First-principles data

Formula	Space group	System	Functional	Mean density of states in a window of roughly ±0.2 eV centred on EF [states/eV per atom]
Ta₂NbGe₄Si₂	C222	(001) face, film thickness 6.7 Å	r2SCAN	0.915
NbW2S6	Cm	sheet, 2 layers	rVV10	0.357